Calculated properties

Ba₃InRuIrO₉ (space group P6₃mc, no. 186), Mössbauer signal from 193Ir nuclei / DFT (r2SCAN) / Ir quadrupole splitting: 5.97 mm/s / electric field gradient Vzz at Ir: 38.7 ×10²¹ V/m² / asymmetry parameter η of the Ir EFG tensor: 0.07
alpha-BaZn2As2 (space group Pnma), Zn on Ba's site / hybrid DFT (HSE06) / (-2/0) transition level above the valence band: 0.35 eV / (-2/0) transition level below the conduction band: 0.43 eV
kesterite Cu₂ZnGeTe₄, H interstitial (Hᵢ) / hybrid DFT (HSE06) / (-1/+1) transition level above the valence band: 0.33 eV / (-1/+1) transition level below the conduction band: 0.22 eV
ZnMn₃O₁₀ (space group P1, no. 1) / hybrid DFT (HSE06) / computed Eg: 3.40 eV
YSe2 (space group P21/c), electrons / HSE06+SOC / highest power factor normalised by the relaxation time at 900 K: 28 ×10¹⁰ W/(m K² s)
HfTi2Pd4Sb4 (space group I-42m) / GW (G0W0 from r2SCAN) / computed energy gap including spin-orbit interaction: 0.76 eV
Co₈Ir (space group I4/mmm, no. 139) / DFT (r2SCAN) / electric field gradient Vzz at Ir: 2.17 ×10²¹ V/m² / asymmetry parameter η of the Ir EFG tensor: 0.00 / Ir quadrupolar coupling magnitude: 42.8 MHz / highest-frequency Ir NQR line: 21.4 MHz
Hf₂FeAu (space group P4/mmm, no. 123), Mössbauer signal from 197Au nuclei / DFT (r2SCAN) / Au quadrupole splitting: -1.93 mm/s / electric field gradient Vzz at Au: -18.2 ×10²¹ V/m² / asymmetry parameter η of the Au EFG tensor: 0.00
Pt(SO₄)₂ (platinum(IV) sulfate) (space group C2/m, no. 12), evaluated at temperature T = 300 K / r2SCAN+rVV10 / lattice contribution to the thermal conductivity parallel to a: 2.1 W m-1 K-1 / b-axis lattice thermal conductivity: 0.68 W m-1 K-1 / κL along c: 16 W m-1 K-1
glassy S₀.₆₂Sb₀.₃₈ / r2SCAN+rVV10 / high-frequency relative permittivity (ε∞): 7.43 / εs: 16.3
Ba₄Hf₃O₁₀ (space group I4/mmm, no. 139), Hf-site vanadium, Wyckoff site 4e at 0, 0, 0.14, growth conditions giving the lowest defect formation energy / r2SCAN with HSE06 band edges / formation energy for EF in the middle of the band gap: 0.56 eV
Ca₄TaN₄ (space group P1̄, no. 2) / DFT (r2SCAN) / per-atom electron population of the occupied Ta(5d) states: 2.9 / occupied Ta 5d band center relative to the valence band maximum: -4.50 eV / per-atom electron population of the occupied N(2p) states: 4.6 / occupied N 2p band center relative to the valence band maximum: -3.64 eV